Q: What does HSE06 ΔSCF on r2SCAN geometries give for Al on a lattice site paired with interstitial F in diamond-cubic Ge (at the measured lattice, charge 0, atom: Ge with 1 Al at 2.42 Å and 3 Ge at 2.43 to 2.44 Å, 2.4 Å from the defect) (remark: such values missed their lab check; one k-point can split like atoms by about 0.3 eV)?
A: The Ge 2p binding energy shift with respect to the pristine bulk is -0.43 eV.